Simulation summary

- MgGeP2(001) [I-42d]/ZnSnAs2(100) [I-42d] heterostructure: r²SCAN+rVV10 (remark: not checked against measurements) valence band offset (MgGeP2 relative to ZnSnAs2) -0.73 eV, conduction band offset (MgGeP2 relative to ZnSnAs2) 0.68 eV
- HfNI/GaS bilayer: r²SCAN+rVV10 with HSE06 band edges (remark: this method failed a lab check: barrier for holes) valence band offset (GaS relative to HfNI) -1.619 eV
- film of Nb(110) [Im-3m] on CsPbBr3(010) [Pnma]: r²SCAN+rVV10 shortest interatomic distance across the interface 2.63 Å, potential step due to the interface dipole -0.27 eV
- Si/Si0.875Ge0.125 on Si0.5Ge0.5(001): HSE06+SOC conduction band offset (Si0.875Ge0.125 relative to Si) 0.099 eV, valence band offset (Si relative to Si0.875Ge0.125) -0.059 eV, calculated Eg(Si) 0.793 eV, calculated Eg(Si0.875Ge0.125) 0.833 eV
- RhSn2/ZnSe(110): r²SCAN with HSE06 band edges (remark: this method failed its lab check) Schottky barrier to the conduction band 1.08 eV, Schottky barrier to the valence band 1.21 eV
- film of Re(0001) [P63/mmc] on LaRu2(111) [Fd-3m]: r²SCAN+rVV10 work of separation (WoS) 3.17 J/m^2, shortest interatomic distance across the interface 2.54 Å, interfacial contact potential 2.39 eV
- Ni3Si/Si(110), with interfacial Ti: r²SCAN with HSE06 band edges (remark: this method failed its lab check) Schottky barrier to the conduction band 0.47 eV, Schottky barrier to the valence band 0.65 eV
- largely disordered Zn3Nb on amorphous Al2O3: r2SCAN (remark: a learned potential made the glass; this method failed its lab check) effective work function (EWF) 4.008 eV